Simulation summary

| Formula | Space group | Case | Functional | Remark | Result |
|---|---|---|---|---|---|
| W2Si | I4/mcm | neutral Si vacancy, 24-atom cell, Si-rich | hybrid DFT (HSE06) | doubtful: it includes the strain energy of another functional's geometry | formation energy 2.15 eV |
| Mg<sub>2</sub>HgZnTe<sub>4</sub> | P3m1, trigonal | (11-20) face, thickness t = 11.2 Å | hybrid DFT (HSE06) | - | electron affinity (EA) 3.63 eV |
| La<sub>2</sub>Ni<sub>3</sub>IrSn<sub>4</sub> | C222, orthorhombic | - | BEEF-vdW | - | DOS within ~0.4 eV of E<sub>F</sub> 0.659 states/eV per atom |
| Pb<sub>4</sub>SnSe<sub>5</sub> | C2/m, monoclinic | (110) face, thickness t = 8.1 Å | N12 | - | E<sub>vac</sub> − E<sub>VBM</sub> 4.40 eV |